hybrid DFT (HSE06) gives HfN8O4Zr7 (space group Imm2) a mixing energy relative to Hf2N2O and Zr2N2O in the I4/mmm structure of 0.246 meV per atom.